DFT results

Compound	Method	Remark	D_0 [eV]
unimolecular decomposition of TaClBr3(g) to TaClBr2(g) and Br(g)	CCSD(T)//ωB97X-D3(BJ)	not checked against measurements; a ground state's spin is unsure	3.75
gas-phase dissociation Mo(NtBu)2Me → Mo(NtBu)Me + NtBu	B2GP-PLYP-D3(BJ)//ωB97X-D3(BJ)	not checked against measurements; the double hybrid and the other functionals disagree	5.34